Calculated properties

NbS2Br2 (C2/m, no. 12) / r2SCAN+rVV10 / highest mode slope: 2.7 cm-1/GPa / highest mode Gruneisen parameter: 0.10 / least Gruneisen parameter of modes from 50 cm-1: 0.09 / bulk modulus: 22 GPa